Calculated properties

Q: What does r²SCAN give for a nanosheet of Ge2S3Se?
A: The formation energy from the elements is -0.22 eV/atom.

Q: What does MACE-MPA-0+D3(BJ) (machine-learned potential) give for a nanosheet of monoclinic Hf2PtS3Se3 (Cm) (1 layer thick)?
A: The formation energy from the elements is -0.95 eV/atom.

Q: What does PET-MAD-S 1.6 (machine-learned potential) give for tetragonal MgAuZn2 (I-4m2)?
A: The formation energy from the elements is -0.27 eV/atom.

Q: What does DFT-LDA give for tetragonal CaZn2GaAl (I-4m2) (remark: doubtful: it includes the strain energy of another functional's geometry)?
A: The formation energy from the elements is -0.30 eV/atom.

Task: estimate the GGA-PBEsol result for ScGa2F9 (P-3m1).
Answer: formation energy from the elements -3.07 eV/atom

Q: What does r²SCAN give for orthorhombic Cu2Ga6AsP3Te4 (Fmm2)?
A: The formation energy from the elements is -0.39 eV/atom.

Task: estimate the MACE-MPA-0 (machine-learned potential) result for tetragonal MoWNi6Ga4 (I4/mmm).
Answer: formation energy from the elements -0.25 eV/atom

Task: estimate the DFT-LDA result for rhombohedral CaZn (R-3m) (remark: doubtful: it includes the strain energy of another functional's geometry).
Answer: formation energy from the elements -0.18 eV/atom

Q: What does r²SCAN give for hexagonal Ag3Sn (P63/mmc)?
A: The formation energy from the elements is 0.03 eV/atom.
Experiment gives Ag3Sn (Pmmn) a formation enthalpy of -16.8 kJ/mol (298 K).

Q: What does GGA-PBEsol give for rhombohedral Pt3AuSb8 (R-3)?
A: The formation energy from the elements is -0.39 eV/atom.

Task: estimate the GGA-PBEsol result for orthorhombic BaCaMg2Bi4 (Imma).
Answer: formation energy from the elements -0.60 eV/atom

Q: What does r²SCAN give for orthorhombic CaAg2SiSe4 (I222)?
A: The formation energy from the elements is -0.80 eV/atom.

Q: What does HSE give for orthorhombic PdPtNi4B2 (Amm2) (remark: doubtful: it relaxed to a cell whose proportions differ from the given one's by over 8%)?
A: The formation energy from the elements is -0.22 eV/atom.

Task: estimate the GGA-PBEsol result for Fr2RbSb (P63/mmc).
Answer: formation energy from the elements -0.35 eV/atom

Q: What does HSE give for triclinic Mg3CdTi4N8 (P1)?
A: The formation energy from the elements is -1.26 eV/atom.

Task: estimate the r2SCAN+D3(BJ) result for orthorhombic ScBiO3 (Pnma).
Answer: formation energy from the elements -2.59 eV/atom

Q: What does GGA-PBEsol give for BiSbO3 (P21)?
A: The formation energy from the elements is -1.34 eV/atom.

Q: What does HSE give for trigonal Y3Pd2Zn (P-3m1) (remark: doubtful: it includes the strain energy of another functional's geometry)?
A: The formation energy from the elements is -0.81 eV/atom.

Q: What does GGA-PBEsol give for tetragonal ScAg2O4 (I41/a)?
A: The formation energy from the elements is -1.33 eV/atom.

Task: estimate the DFT-LDA result for InGa4N2As3 (R3m) (remark: doubtful: it includes the strain energy of another functional's geometry).
Answer: formation energy from the elements -0.14 eV/atom

Task: estimate the GGA-PBEsol result for Nb3MoCu2Al6 (P3m1).
Answer: formation energy from the elements -0.37 eV/atom

Task: estimate the r2SCAN+D3(BJ)-ATM result for triclinic Zr4ZnCdO (P-1) (remark: doubtful: it includes the strain energy of another functional's geometry).
Answer: formation energy from the elements -0.95 eV/atom

Q: What does r2SCAN+SOC give for tetragonal Ba4SnP (P4/mmm) (remark: doubtful: it includes the strain energy of another functional's geometry)?
A: The formation energy from the elements is -0.86 eV/atom.

Q: What does optB88-vdW give for rhombohedral Sn2BiSbSe6 (R3)?
A: The formation energy from the elements is -0.32 eV/atom.

Task: estimate the GGA-PBEsol result for orthorhombic ScIn3Cr2O12 (Amm2).
Answer: formation energy from the elements -1.92 eV/atom

Task: estimate the HSE result for monoclinic Pd5Cu7 (C2/m) (remark: doubtful: it includes the strain energy of another functional's geometry).
Answer: formation energy from the elements -0.17 eV/atom

Task: estimate the MACE-MPA-0 (machine-learned potential) result for tetragonal MgZn5B2N6 (I4/mmm).
Answer: formation energy from the elements -0.16 eV/atom

Task: estimate the HSE result for tetragonal InGa2Sn (P4/nmm) (remark: doubtful: it includes the strain energy of another functional's geometry).
Answer: formation energy from the elements 0.11 eV/atom

Task: estimate the r2SCAN+SOC result for hexagonal IrAl6Si2 (P-62m).
Answer: formation energy from the elements -0.26 eV/atom

Task: estimate the r2SCAN+rVV10 result for monoclinic HfZrMoO6 (Cm) (remark: doubtful: it includes the strain energy of another functional's geometry).
Answer: formation energy from the elements -3.23 eV/atom

Task: estimate the r²SCAN result for monoclinic V2CrS6 (C2/m) (remark: doubtful: it includes the strain energy of another functional's geometry).
Answer: formation energy from the elements -0.94 eV/atom

Task: estimate the r²SCAN result for orthorhombic NbPtPd4 (Cmmm).
Answer: formation energy from the elements -0.42 eV/atom